1. Co at the Σ9 (221)[1-10] symmetric tilt grain boundary in fcc Cu, one solute atom per 0.77 nm²: DFT (r2SCAN) (remark: not checked against measurements) surface segregation energy from a substitutional site in bulk Cu, solute at its most stable site on either fracture surface (negative if bound) 0.00 eV